Within PBEsol at r2SCAN's lattice, the N_{O}-V_{O} complex in ZnO (zinc oxide) (charge +2, Cs symmetry) is found to have an average distance between the defect N atom and 2 neighboring Zn atoms of 1.888 Å.